r2SCAN meta-GGA predicts that F at an interstitial site in zinc-blende SiGe (space group F-43m, cubic) (ordered alloy, total magnetic moment 0 μB for q = +1 and 1 μB for q = 0) (remark: the same atoms are lower as another defect; one charge is never the lowest (negative U)) has a mass-weighted displacement ΔQ between charge states +1 and 0 of 3.00 amu^½ Å and a largest single-atom relaxation between charge states +1 and 0 of 0.29 Å.